Simulation summary

Compound; Space group; Case; Theory; Remark; Result
Sn2AsBr; Amm2; +3% uniaxial strain along [100], other dimensions held; DFT (LDA); doubtful; near-Fermi-level density of states (DOS, window half-width ≈ 0.2 eV) 0.085 states/eV per atom
Bi1 K1 La1; I4/mmm; -; PBE+D4; -; near-Fermi-level density of states (DOS, window half-width ≈ 0.2 eV) 0.645 states/eV per atom
W3Re; P2/m; -; DFT-PBE; -; "near-Fermi-level density of states (DOS, window half-width ≈ 0.2 eV) 0.727 states/eV per atom; average v_F 5.969 10⁵ m/s; Hill shear modulus 145.6 GPa; Hill-averaged Young's modulus 378.7 GPa; Hill-averaged Poisson ratio 0.301; polycrystalline longitudinal sound velocity 5.143 km/s"
Ni2 Pt1 Ru5; Pm; under 6 GPa pressure; DFT-PBEsol; -; near-Fermi-level density of states (DOS, window half-width ≈ 0.2 eV) 1.281 states/eV per atom
Hf4C3N; R-3m; -; DFT-PBE; -; near-Fermi-level density of states (DOS, window half-width ≈ 0.2 eV) 0.147 states/eV per atom
Pd2 Sb2 Sr1; P4/nmm; -; DFT-r2SCAN; -; near-Fermi-level density of states (DOS, window half-width ≈ 0.2 eV) 0.438 states/eV per atom
Cu1 Mn1 Se2; R3̄m; -; DFT (LDA); -; "near-Fermi-level density of states (DOS, window half-width ≈ 0.2 eV) 0.304 states/eV per atom; average v_F 6.112 10⁵ m/s; spin polarization near the Fermi level 71.35 %; largest local magnetic moment (spin contribution) 3.812 μ_B"
Ru2 Ta1 Ti1; P4/mmm; uniaxially strained by +2% along [001], zero transverse strain; DFT-PBE; -; "near-Fermi-level density of states (DOS, window half-width ≈ 0.2 eV) 0.846 states/eV per atom; average v_F 3.165 10⁵ m/s; ΔE vs. the undeformed cell 4.655 meV atom⁻¹; σ (uniaxial, tension positive) 5.417 GPa"